Task: estimate the PBEsol result for La<sub>4</sub>PdAg<sub>3</sub> in Pmm2 (-1.5% biaxial strain in the (001) plane).
Answer: mean atomic volume 26.4 Å³ per atom

Task: estimate the r2SCAN+D4 result for In3Ga2As5 in C2 (remark: doubtful: it includes the strain energy of another functional's geometry).
Answer: E<sub>f</sub> -0.39 eV atom⁻¹